First-principles data

Within MACE-MPA-0 (machine-learned potential), monoclinic TlGaAl2 (space group P2/m) is found to have an enthalpy of mixing ΔH_mix from the R-3m end members GaAl and TlAl of 67.88 meV per atom.